Computed values

## Hf4AlC2Te [P-6m2], neutral Hf vacancy (site 1 of 2), 32-atom cell, from the pure elements
BLYP results
remark: doubtful: it includes the strain energy of another functional's geometry
formation enthalpy: 2.35 eV

## InAlGaP₃ [Cm]
rMS-RPBEl results
remark: doubtful: it includes the strain energy of another functional's geometry
formation energy from the elements: -0.24 eV/atom

## Cs2TiSb2 [Ibam], neutral Cs vacancy, 30-atom cell, from the pure elements
SevenNet-l3i5 (machine-learned potential) results
formation enthalpy: 1.49 eV

## Fe₃Pt [P6₃/mmc], (101̄0) surface, 11.2 Å film
HSE06 results
E_vac − E_F: 4.58 eV

## CsTlTe [P3m1], (112̄0) surface, 12.4 Å film
r²SCAN results
ionisation energy: 3.79 eV

## Ge [P42/mnm]
LDA results
calculated minimum vertical band gap: 0.826 eV

## Zr3SnN [Cmcm], (100) surface, 5.1 Å film
LDA results
remark: doubtful: it includes the strain energy of another functional's geometry
E_surf: 2.23 J/m²

## Pb₄CdS₃Se₂ [R3m]
r2SCAN+rVV10+SOC results
remark: doubtful: it includes the strain energy of another functional's geometry
formation energy from the elements: -0.61 eV/atom

## Ru2Rh3CoAl6 [I4/mmm], neutral Ru-on-Al antisite (next to 2 Co, 4 Rh and 2 Ru), 24-atom cell
r²SCAN results
average outward displacement of the defect's nearest neighbors: 0.021 Å
maximum host-atom displacement: 0.071 Å

## RuCo3Cu4Au [Imm2]
r²SCAN results
remark: doubtful: the cell and its end members may not have kept one structure
mixing enthalpy with respect to I4/mmm RuCu₄Au₄ and I4/mmm RuCo₄Cu₄: 22.19 meV per atom

## LaPdCuZn [R3m], Al substituting for Zn, 1 in 8
PBEsol results
ΔE_sub: -0.44 eV

## Ta4NbSe4 [I4/m]
r²SCAN results
density of states within about 0.4 eV of the Fermi energy: 0.482 states/eV per atom
mixing enthalpy with respect to I4/m Nb₅Se₄ and I4/m Ta₅Se₄: 19.96 meV per atom

## K2B2Se7 [P-1], neutral K vacancy, 44-atom cell, from the pure elements
HSE06 results
remark: doubtful: it includes the strain energy of another functional's geometry
formation enthalpy: 3.69 eV

## MgPt₇Sb₂P₂ [C2/m]
r²SCAN results
density of states within about 0.4 eV of the Fermi energy: 0.369 states/eV per atom

## Rh5PdSe8 [I-4m2], neutral Se-on-Rh antisite (6-fold site), 28-atom cell, from the pure elements
HSE06 results
remark: doubtful: it includes the strain energy of another functional's geometry
formation enthalpy: 2.39 eV

## Tl₂SiSe₃ [P1̄], selenium-site iodine (I_Se) (site 3 of 3), 16.7% I
r²SCAN results
calculated maximum gap around the Fermi energy: 1.372 eV
calculated HOMO-LUMO gap: 0.000 eV
measured: undoped Tl2SiSe3 (phase not stated): band gap = 2.1 eV

## ordered Hf₀.₂Zr₀.₈C [I4/mmm]
PET-OMat-S (machine-learned potential) results
polycrystalline shear modulus in the Voigt-Reuss-Hill approximation: 158.2 GPa
isotropic Young's modulus in the Voigt–Reuss–Hill (VRH) scheme: 383.5 GPa
elastic tensor component C11: 427.9 GPa
elastic tensor component C12: 133.0 GPa
elastic tensor component C13: 104.7 GPa
elastic tensor component C33: 457.6 GPa

## BaOsCoO6 [P312]
PBE0-1/3 results
calculated maximum gap around the Fermi energy: 3.160 eV
calculated HOMO-LUMO gap: 3.160 eV
maximum local spin moment: 0.558 Bohr magnetons

## Mg2Cd2ZnS5 [Imm2], As substituting for S (site 5 of 5), 1 in 15
r²SCAN results
total magnetic moment per cell: 1 Bohr magnetons
maximum local spin moment: 0.376 Bohr magnetons

## ZrRu2Si2 [I4/mmm]
LAK results
density of states within about 0.4 eV of the Fermi energy: 0.381 states/eV per atom

## 3R-NbSe₂, selenium-site chlorine (Cl_Se) (site 1 of 2), 1 in 32
rVV10 results
remark: doubtful: the cells may differ in a second way, such as a distortion that only some of them made, so their differences needn't come from the stated change
density of states within about 0.4 eV of the Fermi energy: 0.701 states/eV per atom

## Fr₂AgInCl₆ [Fm3̄m], chlorine-site bromine (Br_Cl), 1 in 24
optB88-vdW results
remark: doubtful: it includes the strain energy of another functional's geometry
ΔE_sub: 0.33 eV

## Pt₇Cu₄ [P1̄], (010) surface, 9.2 Å film
r²SCAN results
mean nearest-neighbour (NN) spacing: 2.590 Å
distance between the top and bottom atomic planes of the slab: 8.237 Å
shortest interatomic distance: 2.485 Å

## Cu₂C₃S₃ [P1̄], carbon-site boron (B_C) (site 3 of 3), 1 in 12
r2SCAN+rVV10 results
density of states within about 0.4 eV of the Fermi energy: 0.234 states/eV per atom